Computed values

DFT (PBEsol) predicts that Rb2Zr2O5 in P4/mmm has a cell volume per atom of 16.5 Å³ per atom.